Simulation summary

[r²SCAN+D4] C1 F2 Y2 (P-3m1): magnetic moment per atom = 0.00 μB/atom